Simulation summary

Crystal	Space group	System	Functional	Strain normal to the (0001) plane [%]
β-Ge3N4	P63/m	+2% biaxial strain in the (0001) plane	GGA-PBE	-0.825
Al2S3	R-3c	+1% biaxial strain in the (0001) plane	GGA-PBE	-0.572